DFT results

## CoMn (space group P4/nmm)
DFT-r2SCAN results
shear modulus μ: 86 GPa
modulus of elasticity in tension: 212 GPa

## Zn3Mg9As4Te6 (space group P3m1)
r2SCAN+rVV10 results
shear modulus μ: 29 GPa
modulus of elasticity in tension: 75 GPa

## MgV2O6 (magnesium metavanadate) (space group R-3)
DFT-r2SCAN results
shear modulus μ: 52 GPa
modulus of elasticity in tension: 126 GPa

## Mg2SbN3 (space group C2/c)
DFT-r2SCAN results
shear modulus μ: 145 GPa
modulus of elasticity in tension: 338 GPa